First-principles data

Formula & Space group & System & Functional & Result & expt. \\
\hline
VHf$_{3}$Ba$_{4}$O$_{12}$ & No. 123 & - & DFT-r2SCAN & largest local spin magnetic moment μ$_{spin}$ 0.980 μ_B & - \\
ordered Ba$_{0.5}$Ca$_{0.5}$RuO$_{3}$ & I$\bar{4}$2m, no. 121 & - & DFT-HSE06 & largest local spin magnetic moment μ$_{spin}$ 1.418 μ_B & - \\
chromium nitride & No. 139 & [110]–[001] shear strain: +2.25% & DFT-PBE & largest local spin magnetic moment μ$_{spin}$ 2.254 μ_B; strain energy 1.409 meV/atom; shear stress τ 2.120 GPa & unstrained CrN (phase not stated): ordered moment = 2.36 μB (for Cr, 4.2 K, low-temperature distorted phase, neutron diffraction) \\
MnBiS3 & C2/m & - & DFT-r2SCAN & largest local spin magnetic moment μ$_{spin}$ 2.954 μ_B & - \\
MnAu & No. 221 & lattice fixed to that of VMn & DFT-PBEsol & largest local spin magnetic moment μ$_{spin}$ 2.904 μ_B & unstrained MnAu (distorted CsCl type, P4/mmm): ordered moment = 3.5 μB (for Mn) \\
manganese chromite & No. 109 & - & DFT (LDA) & largest local spin magnetic moment μ$_{spin}$ 3.550 μ_B & - \\
Ni$_{3}$Cr$_{3}$B$_{2}$ & No. 4 & - & DFT-PBE & largest local spin magnetic moment μ$_{spin}$ 1.580 μ_B & - \\
nickel oxide & No. 166 & - & LAK & largest local spin magnetic moment μ$_{spin}$ 1.602 μ_B & ordered moment = 1.8 μB (NaCl type, rhombohedrally distorted, for Ni) \\
rutile MnF2 & P42/mnm & - & DFT-PBE & largest local spin magnetic moment μ$_{spin}$ 4.419 μ_B & ordered moment = 5 μB (rutile, for Mn) \\
Mn$_{2}$Ca$_{3}$O$_{8}$ & No. 166 & - & SCAN & largest local spin magnetic moment μ$_{spin}$ 1.608 μ_B & - \\
SrFe2F7 & C2 & - & PBE+U & largest local spin magnetic moment μ$_{spin}$ 4.410 μ_B & - \\
SnMn$_{5}$Ge$_{2}$ & No. 55 & - & DFT-PBE & largest local spin magnetic moment μ$_{spin}$ 2.620 μ_B & - \\